compound & space group & case & theory & remark & result \\
\hline
rhombohedral bismuth(III) telluride & R-3m & tungsten replacing bismuth & HSE & spin-orbit coupling matters here, and is left out; less sure for a partly filled d or f shell; a charge may not be stable; this method missed its lab check & transition level above valence band (+3/+1) 0.02 eV; transition level below conduction band (+3/+1) 0.84 eV \\
NH3 on Se's site in free-standing monolayer 2H-WSe2 & - & - & r²SCAN+rVV10 & such values missed their lab check & transition level above valence band (+2/+1) 0.00 eV; transition level below conduction band (+2/+1) 1.70 eV; transition level relative to the vacuum level (+2/+1) -5.34 eV \\
hafnon (hafnium orthosilicate) & - & ruthenium replacing silicon & r²SCAN with HSE06 band edges & less sure for a partly filled d or f shell; an unsure finite-size correction; the host's gap may be too narrow & transition level above valence band (-3/-4) 6.13 eV; transition level below conduction band (-3/-4) 1.11 eV \\
alpha-germanium & - & carbon on a lattice site next to carbon on a lattice site, N↑ − N↓ equivalent to 1 μB at q = -1 and 0 μB at q = -2 & HSE & the spin is unsure; the pair isn't bound at some charges & transition level above valence band (-1/-2) 0.64 eV; transition level below conduction band (-1/-2) 0.15 eV \\
LiNbO3-type lithium metatantalate & - & silver replacing tantalum & G0W0 from r²SCAN + r²SCAN relaxation energies & less sure for a partly filled d or f shell; the host's gap is unsure; not converged with the cell's size; not checked against measurements & transition level above valence band (-3/-4) 3.52 eV \\
sapphire (aluminium oxide) & - & gallium replacing aluminum next to nitrogen replacing oxygen, most stable configuration of each charge state & HSE & the spin is unsure; not checked against measurements & transition level above valence band (+1/0) 1.31 eV; pressure coefficient of the transition level's height above the valence band (+1/0) -7 meV/GPa; pressure coefficient of the transition level's depth below the conduction band (+1/0) 59 meV/GPa \\
monoclinic hafnium dioxide & P2_1/c & aluminum replacing hafnium next to sulfur replacing oxygen, most stable configuration of each charge state & HSE & its two charges lie on unlike sites or axes; not checked against measurements & transition level above valence band (+3/-1) 2.39 eV; pressure coefficient of the transition level's height above the valence band (+3/-1) 12 meV/GPa; pressure coefficient of the transition level's depth below the conduction band (+3/-1) -12 meV/GPa \\
tetragonal BaTiO3 & P4mm & C on O's site, on the 2c site with 2 Ti neighbours at a mean 1.99 Å & DD-RSH-CAM & the perfect host is probably unstable at 0 K; an unsure finite-size correction & transition level above valence band (+6/+4) 3.05 eV; transition level below conduction band (+6/+4) 1.27 eV \\
tetraboron carbide & Cm & phosphorus in an interstitial position & r²SCAN with HSE06 band edges & a lower state may be missing; an unsure finite-size correction; the host's gap may be too narrow & transition level above valence band (+3/+1) 0.48 eV; transition level below conduction band (+3/+1) 3.31 eV \\
α-quartz silicon dioxide & P3_221 & magnesium replacing silicon next to lithium in an interstitial position, N↑ − N↓ equivalent to 2 μB at q = +1 and 1 μB at q = 0 & r²SCAN & the spin is unsure; this method missed its lab check & transition level above valence band (+1/0) 0.32 eV; transition level below conduction band (+1/0) 6.28 eV \\
zinc-blende BP & F-43m & Li on B's site & HSE & - & transition level above valence band (+1/0) 0.32 eV; transition level below conduction band (+1/0) 1.64 eV; transition level above valence band (0/-1) 0.56 eV; transition level below conduction band (0/-1) 1.40 eV; transition level above valence band (-1/-2) 1.16 eV; transition level below conduction band (-1/-2) 0.80 eV \\
4H-carborundum & - & chlorine replacing carbon next to vanadium replacing silicon, most stable configuration of each charge state & HSE & not checked against measurements & transition level above valence band (+3/+2) 0.69 eV; pressure coefficient of the transition level's height above the valence band (+3/+2) 7 meV/GPa; pressure coefficient of the transition level's depth below the conduction band (+3/+2) -5 meV/GPa \\